Calculated properties

Cr2GeN (Cmcm), neutral N vacancy by r²SCAN => change of the net moment by a vacancy 0.00 μB
Mg2Ga2Se5 (#164), V_{Se}^0 by r2SCAN+rVV10 => change of the net moment by a vacancy 0.00 μB
LiNiAlBr6 (#2), V_{Al}^0 by r²SCAN => change of the net moment by a vacancy 1 μB
Pd3Se2 (R32), neutral Se vacancy by r²SCAN => change of the net moment by a vacancy 0.00 μB
Ni5MnO6 (#151), V_{Ni}^0 by r2SCAN+U => change of the net moment by a vacancy 0.00 μB
Y2Mn3Te3O18 (#150), V_{O}^0 by r2SCAN+rVV10 => change of the net moment by a vacancy 0.00 μB
CaMgMo6Se8 (#2), V_{Se}^0 by r²SCAN => change of the net moment by a vacancy 0.00 μB
La2Cu6Ti7TaO24 (#148), V_{O}^0 by r²SCAN => change of the net moment by a vacancy -2 μB
Zn2MnTe3 (#36), V_{Mn}^0 by r²SCAN => change of the net moment by a vacancy 3.44 μB
Ag3Mg2TaO6 (#193), V_{O}^0 by r²SCAN => change of the net moment by a vacancy 0.00 μB
MgZr2O5 (#63), V_{O}^0 by r²SCAN => change of the net moment by a vacancy 0.00 μB
LuY9Co8Al6 (#6), V_{Y}^0 by r²SCAN => change of the net moment by a vacancy 0.33 μB
ScTi3N4 (#65), V_{N}^0 by r²SCAN => change of the net moment by a vacancy 0.00 μB
Cd4Zn12Se15 (#217), V_{Cd}^0 by r²SCAN => change of the net moment by a vacancy 0.00 μB
BaLaCuTiO6 (#28), V_{O}^0 by r2SCAN+U => change of the net moment by a vacancy 0.18 μB
ordered In0.75Al1.25O3 (#230), V_{O}^0 by HSE => change of the net moment by a vacancy 0.00 μB
BiAsS4 (#85), V_{S}^0 by HSE06+D3 => change of the net moment by a vacancy 0.00 μB
Ca3InP3 (#62), V_{In}^0 by r²SCAN (remark: unsure) => change of the net moment by a vacancy 0.00 μB
alpha-Gd2Si2O7, V_{Si}^0 by r²SCAN => change of the net moment by a vacancy 2 μB
GdMoN3 (#15), V_{N}^0 by r²SCAN => change of the net moment by a vacancy 1 μB
Ba2Y3Te6 (#12), V_{Te}^0 by r2SCAN+rVV10 => change of the net moment by a vacancy 0.00 μB
SmAgTe2 (#14), V_{Te}^0 by r2SCAN+rVV10 (remark: 4f moments left out) => change of the net moment by a vacancy 0.00 μB
Mg2Cr3N5 (P63/mmc), neutral N vacancy by r²SCAN => change of the net moment by a vacancy 0.00 μB
Lu2Hf2O7 (#12), V_{Hf}^0 by r²SCAN => change of the net moment by a vacancy 0.00 μB